Computed values

Task: estimate the ωB97M-V/C-PCM//B3LYP-D4 result for the scission by HF(aq) with H3PO4(aq) of the Si–N bond in the Si(NH2)3-NH2 cluster model of SiN_x (3 additional explicit water molecules, 1 M preassociated etchant, associative pathway) (remark: this method missed its lab check).
Answer: Gibbs free energy of the fourth transition state (Si-N bond cleavage) relative to the separated reactants at 25 °C -92.7 kJ mol⁻¹ and product-complex free energy at 25 °C, referenced to the free reactants -141.4 kJ mol⁻¹

Task: estimate the r2SCAN-D4/SMD//B3LYP-D4 result for the cleavage of the Ge–Ge bond in Ge(GeH3)F2-GeH3 (Ge cluster model) by F⁻ in aqueous solution (explicit solvation by 3 further H2O, 1 mol dm⁻³ etchant, by an associative mechanism) (remark: this method missed its lab check).
Answer: ΔG(TS4) vs. separated reactants (H transfer, 25 °C) 95.3 kJ mol⁻¹ and product-complex free energy at 25 °C, referenced to the free reactants -11.0 kJ mol⁻¹

Q: What does DLPNO-CCSD(T)/CBS//B3LYP-D4 plus ωB97M-V/SMD solvation give for the hydrolysis by H2O(l) of the Si–N linkage in hydrogen-rich nitride or polysilazane modeled as the SiH(NH2)2-NHSiH3 cluster (neat H₂O, associative path, 3 added explicit H₂O) (remark: this method missed its lab check)?
A: The Gibbs free energy of the fourth transition state (Si-N bond cleavage) relative to the separated reactants at 25 °C is 16.3 kJ mol⁻¹ and the product-complex free energy at 25 °C, referenced to the free reactants is -42.1 kJ mol⁻¹.

Task: estimate the r2SCAN-D4/SMD//B3LYP-D4 result for aqueous-phase acidic hydrolysis of the silicon–nitrogen bond by H3O⁺ in silicon nitride modeled as the SiF3-N(SiH3)2 cluster (explicit solvation by 3 further H2O, 1 mol dm⁻³ etchant, by an associative mechanism) (remark: this method missed its lab check).
Answer: Gibbs free energy of the fourth transition state (Si-N bond cleavage) relative to the separated reactants at 25 °C 31.6 kJ mol⁻¹ and product-complex free energy at 25 °C, referenced to the free reactants 2.7 kJ mol⁻¹